Computed values

Q: What does MACE-MPA-0 (machine-learned potential) give for Pt6GeSi2 (P-62m)?
A: The formation enthalpy is -0.51 eV/atom.

Task: estimate the PW91 result for Fe2Co3Pt7Cu2 (P4mm) (remark: doubtful: it includes the strain energy of another functional's geometry).
Answer: formation enthalpy -0.12 eV/atom

Q: What does DFT-PBE give for Mo5Si3 (P63/mcm)?
A: The formation enthalpy is -0.31 eV/atom.
Experimentally, Mo5Si3 (I4/mcm) has a formation enthalpy of -309.62 kJ/mol (298 K).

Task: estimate the DFT-PBEsol result for YSc4N5 (I4/m) (remark: doubtful: it includes the strain energy of another functional's geometry).
Answer: formation enthalpy -1.99 eV/atom